Formula; Space group; System; Theory; Remark; Result
Zn5SSe2Te2; Cm; -; optB88-vdW; doubtful; mh* (harmonic average over directions) 0.439 m_e
Ca2BiS; R-3m; -; DFT-PBEsol; -; incompressibility 47 GPa
Hf2Nb2WC5; R3m; -; DFT (LDA); -; DOS within ~0.4 eV of EF 0.289 states/eV per atom
TiNiSi; P-62m; (10-10) surface, 20.9 Å film; DFT (r2SCAN); -; calculated Eg 0.00 eV
In7GaSb8; Pmm2; neutral gallium on the antimony site (Ga_Sb) (site 2 of 6), vs. pure elements, 32 atoms/cell; r2SCAN+D3(BJ)-ATM; doubtful; defect formation energy 1.35 eV
Ga3Al2B3P8; P222; -; DFT (r2SCAN); -; "length of lattice vector a 5.064 Å; lattice constant b 5.092 Å; cell length c 10.44 Å; ρ 3.353 g/cc; nearest-neighbor distance averaged over all atoms 2.132 Å; average nearest-neighbor distance around Ga (CN = 4) 2.325 Å"
Hf2SSe3; P21/m; -; MACE-MPA-0+D3(BJ) (machine-learned potential); -; volume per atom 23.3 Å3/atom
zirconium molybdate (ZrMo2O8); C2/m; scandium on the zirconium site (Sc_Zr), 1 out of 4; DD-r2SCANH; -; "cell spin magnetic moment 1 μ_B; highest spin magnetic moment among all atomic sites 0.178 μ_B"